Simulation summary

PBE predicts that orthorhombic Li2TaNbO6 (lithium tantalum niobium oxide) in Amm2, No. 38 has a static dielectric constant of 9.9.
LDA gives trigonal CGe2Si in P3m1, No. 156 a density of states within about 0.2 eV of the Fermi level of 0.173 states/eV per atom and a mean Fermi velocity of 4.582 10⁵ m/s.
PBE predicts that a (010)-oriented surface of orthorhombic YTaSi2 (yttrium tantalum silicide) in Pmc21, No. 26 (5.3 Å film) has a density of states within about 0.2 eV of the Fermi level of 0.856 states/eV per atom.
PBE gives CaCuP in P63/mmc (remark: doubtful) a density of states within about 0.4 eV of the Fermi level of 0.116 states/eV per atom.
PBEsol predicts that a (001)-oriented surface of θ-aluminum(III) oxide (5.5 Å film) has an electron affinity of 3.58 eV. In the lab, Al2O3 (amorphous) shows an electron affinity of 3 eV.
PBE gives a (010)-oriented surface of monoclinic GeN4Si2 in P21/m, No. 11 (7.4 Å film) a computed smallest direct gap of 1.027 eV.
HSE06@PBE gives a sheet of Sb2Se3 in Pnma (1 layer) a computed band gap of 1.36 eV. Experiment gives bulk Sb2Se3 (orthorhombic, Pnma) a band gap of 1.2 eV (0 K, approximate).
PBEsol predicts that neutral antisite germanium on the silicon sublattice (Ge(Si)) (site 3 of 13) in monoclinic GeSi13 in Cm, No. 8 (42-atom cell) has a mean outward shift of the defect site's first shell of neighbours of 0.035 Å and a largest shift of a host atom of 0.036 Å.